Calculations on Si–O scission in Si(OH)₂F-OH by HF(aq) (3 additional explicit H₂O, etchant at 1 mol L⁻¹, alternative pathway (associative) rather than the lowest found) with ωB97M-V/C-PCM//B3LYP-D4 (remark: this method missed its lab check) yield an activation free energy at 25 °C (largest rise from the reactants or any earlier minimum) of 52.5 kJ mol⁻¹.

Calculations on the wet-etch step in which acid hydrolysis with H₃O⁺(aq) breaks the B-O bond of B(OH)F-OSi(OH)₃ (model cluster for borosilicate glass) (explicit solvation by 3 further H2O, 1 mol dm⁻³ etchant, by an associative mechanism) with r²SCAN-D4/SMD//B3LYP-D4 (remark: this method missed its lab check; probably too high, as the hydronium must stay beside the bond) yield an activation free energy at 25 °C (largest rise from the reactants or any earlier minimum) of 53.0 kJ mol⁻¹ and a log10 of the Eyring rate constant per bond (s⁻¹) at 25 °C and 1 M etchant of 3.5.

Calculations on the aqueous cleavage of the Si-Si bond of SiH(NH2)2-SiH3 (a cluster model of silicon-rich nitride) by HF2⁻ (explicit solvation by 3 further H2O, 1 mol dm⁻³ etchant, by an associative mechanism) with ωB97M-V/C-PCM//B3LYP-D4 (remark: this method missed its lab check; probably overstates the barrier, as another protonated group would leave first) yield an activation free energy at 25 °C (largest rise from the reactants or any earlier minimum) of 53.8 kJ mol⁻¹ and a log10 of the Eyring rate constant per bond (s⁻¹) at 25 °C and 1 M etchant of 3.4.

Calculations on the aqueous cleavage of the Ge-O bond of GeH(GeH3)2-OH (a cluster model of germanium) by HF (3 further explicit waters, etchant at 1 mol/L, an alternative to the lowest path found, direct path with no adduct) with ωB97M-V/C-PCM//B3LYP-D4 (remark: this method missed its lab check) yield an activation free energy at 25 °C (largest rise from the reactants or any earlier minimum) of 73.9 kJ mol⁻¹.

Calculations on the aqueous cleavage of the Si-O bond of Si(OH)2-O in the ring Si(OH)2O(SiH2O)2 (a cluster model of strained SiO2) by HF with H3O⁺ (reactants plus 3 explicit H2O, preformed etchant complex conc. 1 M, associative mechanism) with ωB97M-V/SMD//B3LYP-D4 (remark: this method missed its lab check) yield an activation free energy at 25 °C (largest rise from the reactants or any earlier minimum) of 61.9 kJ mol⁻¹ and a base-10 logarithm of the per-bond Eyring rate in s⁻¹ at 25 °C and a pre-associated etchant concentration of 1 mol L⁻¹ of 1.9.

Calculations on the aqueous cleavage of the Si-Cl bond of Si(OSiH3)(OH)2-Cl (a cluster model of SiO2 with leftover Cl) by acid hydrolysis with H3O⁺ (explicit solvation by 3 further H2O, 1 mol dm⁻³ etchant, by an associative mechanism) with ωB97M-V/SMD//B3LYP-D4 (remark: this method missed its lab check; probably too high, as the hydronium must stay beside the bond) yield an activation free energy at 25 °C (largest rise from the reactants or any earlier minimum) of 61.2 kJ mol⁻¹, a log10 of the Eyring rate constant per bond (s⁻¹) at 25 °C and 1 M etchant of 2.1 and a log10 k_Eyring (second order, per bond, k in L mol⁻¹ s⁻¹, dilute limit, 25 °C) of 2.1.

Calculations on the aqueous cleavage of the Si-O bond of Si(OH)2-O in the ring Si(OH)2O(Si(OH)2O)2 (a cluster model of strained SiO2) by water (extra explicit H2O: 3, medium: pure water, mechanism: associative) with r²SCAN-D4/SMD//B3LYP-D4 (remark: this method missed its lab check) yield an activation free energy at 25 °C (largest rise from the reactants or any earlier minimum) of 78.7 kJ mol⁻¹ and a log₁₀(k_TST/s⁻¹) per bond (pure H₂O, 25 °C) of -1.0.

With ωB97M-V/SMD//B3LYP-D4, we obtain for Si–O bond scission in Si(CH₃)(OH)₂–OSiH₃ (low-k SiCOH cluster model) by H₃PO₄ together with H₃O⁺ in water (reactants plus 3 explicit H2O, preformed etchant complex conc. 1 M, associative mechanism) (remark: this method missed its lab check) an activation free energy at 25 °C (largest rise from the reactants or any earlier minimum) of 75.3 kJ mol⁻¹ and a base-10 logarithm of the per-bond Eyring rate in s⁻¹ at 25 °C and a pre-associated etchant concentration of 1 mol L⁻¹ of -0.4.